Formula & Symmetry & Case & Method & Density of states within about 0.2 eV of the Fermi level [states/eV per atom] \\
\hline
Ta₅Ni₂ & I4/mmm & using the Ta₅Pd₂ cell parameters & LDA & 1.023 \\